Within r²SCAN, ordered Hf0.75Zr0.25Pd2 [Immm, no. 71] is found to have a mean distance from Zr to its 10 nearest neighbours of 2.831 Å.